With GGA-PBEsol, we obtain for AlB2N3 (space group #119) ((100) biaxial strain, ε = +0.5%) a c-axis lattice parameter of 11.98 angstrom, a ρ of 3.417 g/cc, a nearest-neighbor distance averaged over all atoms of 1.649 angstrom, a minimum distance from B to its nearest neighbors of 1.608 angstrom, a maximum first-shell B–neighbour separation r_max of 1.625 angstrom and a strain perpendicular to the (100) plane of -0.153 %. Calculations on tetragonal BaO2 (space group I4/mmm) (at 7.5 GPa) with DFT-LDA yield an orientationally averaged effective hole mass (harmonic average) of 2.811 m₀.